Calculated properties

* wurtzite ZnO, Ni_Zn defect, charge +1, spin 3/2, about C3v symmetry, nucleus: O with 4 Zn at 1.96 to 2.00 Å, 3.22 Å from the atom with the most spin: DD-PBE0 on HSE06 geometries isotropic ¹⁷O hyperfine coupling a 0.88 MHz, axial ¹⁷O hyperfine coupling b (A∥ = a + 2b) -0.17 MHz, quadrupole coupling eQVzz/h of ¹⁷O 0.19 MHz, net spin on the atom (in its Voronoi cell) -0.002 electrons
* monoclinic HfO2 (P21/c), interstitial Co, charge +2, spin 1/2, about Ci symmetry, nucleus: O with 1 Co at 1.87 Å and 3 Hf at 2.14 to 2.19 Å, 1.87 Å from the atom with the most spin, mean of 2 alike: PBEsol on HSE06 geometries isotropic ¹⁷O hyperfine coupling a -1.60 MHz, axial ¹⁷O hyperfine coupling b (A∥ = a + 2b) -3.38 MHz, quadrupole coupling eQVzz/h of ¹⁷O -3.98 MHz, net spin on the atom (in its Voronoi cell) 0.003 electrons